Simulation summary

We ran rev-vdW-DF2 on B₂CTe in R3m and found that its heat of formation is 0.73 eV atom⁻¹.
When a neutral W vacancy in NbWC2 in P-6m2 (32-atom cell) is calculated with r2SCAN meta-GGA, the mean density of states in a window of roughly ±0.4 eV centred on EF is 0.276 states/eV per atom.
We ran DFT (PBE) on a (112̄0) slab of intermetallic NiFe in R3̄m (6.2 Å film) (remark: doubtful: it includes the strain energy of another functional's geometry) and found that its specific surface energy is 2.59 J/m².
We ran r2SCAN meta-GGA on SnSi₃ (tin silicide) in Pmma and found that its mean density of states in a window of roughly ±0.2 eV centred on EF is 0.122 states/eV per atom.
When a (0001) slab of Ba₃GaN₃ (barium gallium nitride) in P6₃/m (5.7 Å film) is calculated with PBE0@PBE, the calculated VBM–CBM gap is 2.35 eV.
We ran DFT (PBEsol) on a (010) slab of intermetallic Fe₅CoNi₂ in Cmm2 (5.8 Å film) and found that its specific surface energy is 2.68 J/m².
When a (101̄1) slab of intermetallic MgAl₄ in R3̄m (5.0 Å film) is calculated with DFT-LDA (remark: doubtful), the mean density of states in a window of roughly ±0.2 eV centred on EF is 0.471 states/eV per atom.
When a (101̄0) slab of Pd₃PtTe₄ (palladium platinum telluride) in P3̄m1 (10.8 Å film) is calculated with r2SCAN meta-GGA (remark: doubtful: it includes the strain energy of another functional's geometry), the specific surface energy is 0.42 J/m².